Calculated properties

LDA gives GeSiO4 (I-4) (ε_biax = +2.25% in the (001) plane, all other strains zero) a calculated lowest direct band-gap energy E_dir of 4.686 eV.

PBE+D3(BJ) predicts that TaWSe4 (P-3m1) (-1.6% [1-100] uniaxial strain) has a lattice parameter along the a axis of 3.317 Å, a lattice parameter c of 25.45 Å, a mass density of 9.229 g cm⁻³, a nearest-neighbor distance averaged over all atoms of 2.553 Å, a shortest W–neighbor distance in the first coordination shell of 2.537 Å and a longest W–neighbour distance in the first coordination sphere of 2.550 Å. In the lab, unstrained W0.50Ta0.50Se2 (alloy, CdCl2 type, R-3m) shows a density of 8.999 g/cm³ (powder, X-ray density).